clean GaN(10-10), ordered monolayer of the thiol C10H5F17S (R-SH → RS* + H*, R = 1H,1H,2H,2H-perfluorodecyl, H* on a surface anion), 3.04 × 10¹⁴ molecules/cm², 1 per cell; optB88-vdW on rev-vdW-DF2 geometries (remark: this kind of calculation missed its lab check; such changes were mostly too negative); work function shift ΔΦ on coating (vacuum-level step, excluding band bending): 0.18 eV
Ga–N bond cleavage in Ga(NH2)2(NH3)-NHGa(NH2)2(NH3) (a cluster model of GaN) by HF2⁻ in aqueous solution, 3 additional explicit water molecules, 1 M etchant, pathway in which the metal first binds the incoming group; LC-ωPBE-D3(BJ)/SMD//B3LYP-D4 (remark: this method missed its lab check; the change with temperature is unreliable; the metal has fewer neighbors than in many solids, so may react far more easily than its film; the metal may hold too few waters; ωB97M-V's barriers on metals are below measured ones; forms with a further bridge, which can be much lower, were left out); log10 of the pseudo-first-order Eyring rate constant per bond in s⁻¹ at 80 °C and 1 mol/L etchant: 4.6
water-induced Sn–O bond scission in aqueous Sn(OH)-OSnOH (a molecular model of SnO), hydrolysis in pure water, 3 additional explicit water molecules; r²SCAN-D4/SMD//B3LYP-D4 (remark: this method missed its lab check; the change with temperature is unreliable; rough, as its top isn't a saddle; the metal has fewer neighbors than in many solids, so may react far more easily than its film; the metal may hold too few waters; ωB97M-V's barriers on metals are below measured ones; forms with a further bridge, which can be much lower, were left out); log10 of the reaction rate per bond in 1/s from the Eyring equation for pure water at 80 °C: 9.4; log10 of the reaction rate per bond in 1/s from the Eyring equation for pure water at 160 °C: 10.2
hydroxylated monoclinic HfO2(001), with 7.6 bridging OH per nm², then modified (added HCl: 7.6 per nm²), recoil ejection of HCl from the surface, 1.06 nm² cell at 0 K, HCl (no covalent bonds to the surface, Cl highest) kicked as a whole along the outward normal; r²SCAN molecular dynamics (remark: not checked against measurements); minimum recoil energy for ejection: 0.357 eV; threshold recoil energy divided by the unrelaxed removal energy: 0.90
wurtzite ZnO(10-10), hydroxylated with 3.0 nm⁻² terminal OH, 3.0 nm⁻² bridging OH and 3.0 nm⁻² H2O, reaction O-H* + ZrCp(NMe2)3 → O-Zr(C5H5)(NMe2)2* + HNMe2 (first ligand exchange), 1.34 nm² simulation cell; rev-vdW-DF2//r²SCAN+rVV10 (remark: not checked against measurements); reactant adsorption energy (negative if bound): -0.80 eV; energy of the separated products relative to the separated reactants: -1.42 eV; E(adsorbed products) − E(separated reactants), before desorption: -1.48 eV; desorption energy of the gas-phase product: 0.06 eV
dissociation of Ni(cyclo[CCHCHCHCH])(NO)* into Ni(NO)* and cyclo[CCHCHCHCH]* on the Al-terminated Ni2Al3(10-11) surface; harmonic transition-state theory on optB88-vdW//rev-vdW-DF2 (remark: the same calculation in rev-vdW-DF2 missed its lab check on barriers; the surface itself rearranges; a lower path, on which other bonds change too, may exist; DFT didn't follow the whole path); log10 of the forward rate coefficient in s⁻¹ at 200 °C: -1.6; log10 of the forward rate coefficient in s⁻¹ at 300 °C: 1.0; log10 of the forward rate coefficient in s⁻¹ at 400 °C: 2.8
amorphous In-Ga oxide (In:Ga = 1:5), O atom (bonded to 3 Ga; 3.91 Å from the defect) at an O vacancy holding one H (charge +1; as H on metal; the missing O was bonded to 3 Ga; nearest metals Ga at 1.9 Å, Ga at 2.2 Å, Ga at 2.5 Å, Ga at 3.4 Å and Ga at 3.4 Å); LAK on r²SCAN geometries (remark: such values missed their lab check; a learned potential made the glass; includes a lasting rearrangement of the glass); ¹⁷O C_Q: 5.70 MHz
β-Si3N4(0001) with 6.0 NH2 and 6.0 NH per nm², etch step (*N)2(*NH)SiCl + HF(g) → (*N)2SiClF···*NH2 (HF adding across the Si-N back bond (to *NH)), 1.50 nm² cell; transition-state theory on r²SCAN+rVV10 (remark: this method missed its lab check on barriers; a higher saddle may lie on the way); log10 k (k in s⁻¹, reaction from the adsorbed state, 25 °C): -14.7; log10 k (k in s⁻¹, reaction from the adsorbed state, 250 °C): -3.0
bixbyite In2O3 in Ia-3, Zn on In's site, C2-symmetric In site, neutral, 1 unpaired electron; HSE (remark: its small supercell probably lowers the symmetry); on-site force constant of Zn along the softest direction: 5.3 eV/Å²; on-site force constant of Zn along the intermediate principal axis: 7.1 eV/Å²; maximum principal value of the onsite force-constant tensor Φii of the zinc atom: 8.0 eV/Å²
H-terminated Si0.5Ge0.5(100)-(2×1) (one H per dimer atom), band of the symmetric C-H stretch of CH3 bonded to Si (3 modes per cell) at the reacting site after the step Si-H* + SiMe3(NMe2) → Si-SiMe3* + HNMe2, slab model with a cell area of 1.2 nm²; rev-vdW-DF2 (remark: not checked against measurements; one random arrangement of the alloy; the product may have lower forms); absolute IR intensity A per cell (E-field perpendicular to the surface): 6.2 km/mol
a-In–Ga–Zn–O with cation ratio In:Ga:Zn = 2:1:1, O atom (bonded to 1 In, 1 Ga and 1 Zn; to 2 In, 1 Ga and 1 Zn without the defect; 3.42 Å from the defect) at an O vacancy with one H 3.7 Å away (charge -1; as H on metal; the missing O was bonded to 1 In, 1 Ga and 1 Zn; the metals nearest to the vacant site are In at 2.2 Å, In at 2.6 Å, Ga at 3.3 Å, Zn at 3.6 Å and Ga at 3.8 Å); HSE06 on r²SCAN geometries (remark: such values missed their lab check; a learned potential made the glass; it may ionize in a larger cell; metals trap two of the electrons, and in HSE06 such forms are almost never as stable as charge +1; includes a lasting rearrangement of the glass); ¹⁷O C_Q: 3.49 MHz
polar Pca2₁ phase of Hf0.75Zr0.25O2 with 6.25 cat.% Gd and compensating vacancies on 1.56% of O sites, cell and ions relaxed to zero stress, single Hf23Zr7Gd2O63 SQS cell; r²SCAN+rVV10; ECN of Gd: 6.4; mean bond length around Gd: 2.292 Å; ECN of Hf: 6.7; mean bond length around Hf: 2.130 Å; ECN of Zr: 6.6; mean bond length around Zr: 2.142 Å
inward diffusion of H at the Al-terminated NiAl(100) surface, the most weakly bound atom of an adsorbed layer of 10.6 H atoms/nm² (7 per cell), with the others left on the surface, from its most stable site up to 2.15 Å deep to that 2.15 to 4.3 Å deep, no tunneling; RPBE + harmonic transition-state theory on rescaled rev-vdW-DF2 geometries and vibrations (remark: not checked against measurements); log₁₀[k(200 °C)/s⁻¹]: 4.7; log₁₀[k(300 °C)/s⁻¹]: 6.2; log₁₀[k(400 °C)/s⁻¹]: 7.3
hydroxylated α-Al2O3(0001) surface bearing 15.3 bridging OH per nm², reaction O-AlMeCl* + O → O-AlCl(CH2)* + OH (hydrogen abstraction by a radical; following O-H* + AlMe2Cl → O-AlMeCl* + CH4; the grafted Al is bonded to one O and two OH of the surface), computational cell spanning 1.37 nm^2; r²SCAN+rVV10 (remark: not checked against measurements; no other adsorption site was searched); E_ads before reaction (negative = bound): -0.56 eV
α-cristobalite SiO2(101) with 4.9 single silanols per nm², band of the O-H stretch of weakly hydrogen-bonded OH bonded to Hf and Si (one mode per cell) at the reacting site after the step O-HfBr3* + H2S → O-HfBr2(SH)* + HBr (earlier: HfBr4 binds at O-H and loses Br as HBr), 1.6 nm² cell; GGA-PBEsol (remark: not checked against measurements; the product may have lower forms; rough, from few k-points); in-plane infrared intensity Ix + Iy per cell: 560 km/mol
a-InGaO (In:Ga = 2:1), In atom (bonded to 6 O; 2.67 Å from the defect) at interstitial H (charge -1; as a hydroxyl; nearest metals Ga at 2.6 Å, In at 2.7 Å, In at 2.7 Å, In at 2.8 Å and Ga at 3.0 Å); r²SCAN (remark: not checked against measurements; a learned potential made the glass; it may ionize in a larger cell; metals trap two of the electrons, and in HSE06 such forms are almost never as stable as charge +1; without the cell's charged background, about 0.2 eV higher per unit of positive charge; with the core hole its sign may differ); In 1s XPS binding energy shift (initial-state approximation) referenced to the mean of all In sites in the defect-free film: 0.23 eV; defect-induced initial-state shift in the In 1s binding energy of the same atom: 0.05 eV
polar Pca2₁ phase of Hf0.5Zr0.5O2 doped with N on 3.12% of anion sites and compensated by vacancies on 1.56% of O sites, lattice-matched to the polar phase's (111) plane under +2% biaxial strain, own minimum-energy orientation, cation disorder from a single Hf16Zr16O61N2 SQS; GGA-PBEsol (remark: not checked against measurements); ΔE relative to the polar Pca2_1 film: 0.0 meV per formula unit
a-InZnO (In:Zn = 1:5), Zn atom (bonded to 4 O; 2.31 Å from the defect) at an O vacancy holding one H (charge +1; as H on metal; the missing O was bonded to 4 Zn; nearest metals Zn at 1.9 Å, Zn at 2.0 Å, Zn at 2.2 Å, Zn at 2.3 Å and Zn at 2.7 Å); r²SCAN (remark: not checked against measurements; a learned potential made the glass; without the cell's charged background, about 0.2 eV higher per unit of positive charge; with the core hole its sign may differ); Zn 1s XPS binding energy shift (initial-state approximation) referenced to the mean of all Zn sites in the defect-free film: 0.41 eV; defect-induced initial-state shift in the Zn 1s binding energy of the same atom: 0.47 eV
Ru(0001) with one hcp-bound O atom per four top-layer Ru atoms (2×2 periodicity), C atom (bonded to 3 H and C; one of 2 alike) of intact adsorbed HNEt2, adsorbed at a surface density of 0.99 × 10¹⁴ per cm²; r²SCAN on r²SCAN+rVV10 geometries; Bader charge on C in the ground state: -0.01 e; highest minus lowest initial-state C 1s core-level shift (CLS) among like atoms: 0.21 eV
bare CoSi2(111), ending in a Si-Co-Si trilayer, Ta atom (bonded to 5 F, and to Co and Si of the surface) of intact adsorbed TaF5, coverage 0.91 per nm²; RPBE ΔSCF on r²SCAN+rVV10 geometries (remark: not checked against measurements; partly dissociated, with a bond stretched by over 18%; less sure for a transition metal in a compound); work-function-corrected Ta 4f7/2 binding energy shift vs. Ta with 5 bonded F neighbours in TaF5 vapour (Φ of the adsorbate-free surface added): -4.95 eV
uptake of one H3PO4 molecule by [Sb(H2PO4)(OH)2(H2O)2](aq) to produce [Sb(H2PO4)2(OH)(H2O)](aq) with loss of 2 H2O, ligand, in any protonation state: phosphate; DLPNO-CCSD(T)/CBS//B3LYP-D4 plus ωB97M-V/SMD solvation with no outer waters (remark: not checked against measurements, and ωB97M-V/SMD's mean absolute error on binding constants is 9.3 log units); log10 equilibrium constant (25 °C): 5.1
O vacancy with added N near the interface of monoclinic HfO2(001) on amorphous SiO2, d = 0.5 Å from interface 2 into m-HfO2; TASK (remark: one site in one model; the same calculation in HSE06 missed its lab check); (0/-1) charge transition level above the VBM of monoclinic HfO2: 1.52 eV
Si(111)–OH at 100% coverage of the Si atop sites, band of the antisymmetric C-H stretch of CH3 bonded to Si (6 modes per cell) at the reacting site after the step O-H* + SiMe3(NMe2) → O-SiMe3* + HNMe2, slab model with a cell area of 1.2 nm²; GGA-PBEsol (remark: an idealized termination; the product may have lower forms); intensity-weighted mean harmonic frequency: 3031 cm^-1
InGaZnO4 in the amorphous phase, Zn atom (bonded to 5 O; 3.61 Å from the defect) at an O vacancy holding one H (charge -1; as H on metal; the missing O was bonded to 1 In, 1 Ga and 1 Zn; nearest metals Zn at 1.7 Å, In at 1.9 Å, Ga at 2.3 Å, Ga at 2.6 Å and Ga at 3.1 Å); LAK on r²SCAN geometries (remark: such values missed their lab check; a learned potential made the glass; it may ionize in a larger cell; metals trap two of the electrons, and in HSE06 such forms are almost never as stable as charge +1); ⁶⁷Zn quadrupolar coupling constant C_Q: -15.3 MHz
a-InGaO (In:Ga = 1:2), In atom (bonded to 6 O; to 5 O without the defect; 3.51 Å from the defect) at an O vacancy (charge +2; the missing O was bonded to 1 In and 3 Ga; nearest metals Ga at 1.8 Å, Ga at 2.3 Å, In at 2.8 Å, Ga at 3.2 Å and Ga at 3.5 Å); HSE06 on r²SCAN geometries (remark: such values missed their lab check, which had only other elements; a learned potential made the glass); quadrupole coupling constant C_Q of ¹¹⁵In: -374 MHz
gaseous Pt(OH)(dmap), name: (1-dimethylamino-2-propoxo)(hydroxo)platinum; ωB97X-D3(BJ); ZPVE: 5.142 eV
tetragonal ZrSiO4 in No. 141, N-F pair (N_O–F_O), charge -1, spin 1/2, about Cs symmetry, nucleus: Si with 4 O at 1.61 to 1.63 Å, 3.67 Å from the atom with the most spin, mean of 2 alike; HSE (remark: this charge is never the stable one; the isotropic part lacks core polarization); Fermi-contact hyperfine coupling a for silicon-29: -0.20 MHz; axial component b of the ²⁹Si hyperfine tensor (A∥ = a + 2b): -0.60 MHz
hexagonal VSi2 in No. 180, freestanding nanowire (growth direction [2-1-10], diameter 0.97 nm), modeled as a periodic V9Si18 cell of 27 atoms; RPBE on rescaled r²SCAN geometries (remark: partly reconstructed from the ideal cut); largest local magnetic moment on any atom: 1.31 μ_B; minimum atomic magnetic moment m_min (negative when opposite to the largest moment): -0.07 μ_B; net total of the atom-resolved magnetic moments (27-atom cell): 3.28 μ_B
YAG (Y3Al5O12) in Ia-3d, interstitial Cr; DD-RSH-CAM (remark: a lower state may be missing; this method missed its lab check on levels); ZPL for capture of a valence-band hole (initial charge state +2): 4.16 eV; reorganisation energy λ for hole capture by a centre of charge +2: 1.93 eV; mean phonon energy ħω for hole capture at q = +2: 68 meV; lower limit of the Huang-Rhys parameter for hole capture at q = +2: 28.6; classical activation barrier to radiationless hole capture at a centre of charge +2: 0.64 eV; emission peak energy for radiative hole capture in charge state +2: 2.22 eV
a-GaZnO (Ga:Zn = 2:1), defect-free; HSE06 ΔSCF on r²SCAN geometries (remark: such values missed their lab check; a learned potential made the glass); change in the mean binding-energy difference O 1s minus Ga 2p relative to crystalline β-Ga2O3, mean over 8 quenched samples: -0.10 eV; ΔΔE_B(O 1s − Ga 2p), site mean, relative to crystalline β-Ga2O3, minimum of 8 quenched samples: -0.18 eV; highest value over 8 quenched samples of the change in the mean O 1s less Ga 2p binding-energy difference relative to crystalline β-Ga2O3: -0.06 eV; 1 × standard deviation of the change in the average binding-energy difference, O 1s minus Ga 2p, over 8 melt-quenched models: 0.04 eV; change in mean BE difference (O 1s minus Zn 2p) relative to crystalline ZnO, 8-sample quench average: -0.02 eV; lowest shift among 8 quenched samples in the mean O 1s minus Zn 2p binding-energy difference, referenced to crystalline ZnO: -0.10 eV
AlN(0001), with three F for every four top Al atoms, after replacing 3.0 N per nm² by 3 F each, 1.00 nm² cell; r²SCAN+rVV10 (remark: a rebuilt layer, which a real surface needn't reach; the polar slab has an unscreened field); mean QTAIM (Bader) atomic charge in the starting surface, surface Al subsequently bonded to 1 added F: 2.52 e; post-modification mean Bader charge of surface Al bound to 1 added F: 2.54 e; average bond length d_avg of unbroken back bonds to F and N (pre-modification, surface Al that bonds to 1 added F): 1.922 Å; modified-surface average length of uncleaved back bonds to fluorine and nitrogen, for surface aluminum bound to 1 of the introduced fluorine atoms: 1.912 Å
ZrCl4 on Ge(111) whose top Ge atoms each carry one Cl, molecular adsorption, coverage 0.80 nm⁻²; HSE06-D3//r²SCAN+rVV10 (remark: not checked against measurements); adsorbate binding energy Eb (more negative = stronger binding): -0.44 eV